Simulation summary

[r²SCAN] Fe2Al [No. 63]: colour CIELAB (L*) = 76, colour CIELAB (a*) = 1, colour CIELAB (b*) = 3, colour CIELAB (C*) = 4
[r²SCAN+rVV10] Nb3S4 [No. 164]: colour CIELAB (L*) = 67, colour CIELAB (a*) = 0.00, colour CIELAB (b*) = -3, colour CIELAB (C*) = 3
[r²SCAN] Sc3Zr3RhTe2 [No. 189]: colour CIELAB (L*) = 76, colour CIELAB (a*) = 1, colour CIELAB (b*) = 8, colour CIELAB (C*) = 8
[r²SCAN] 9R sodium: colour CIELAB (L*) = 98, colour CIELAB (a*) = 0.00, colour CIELAB (b*) = 1, colour CIELAB (C*) = 1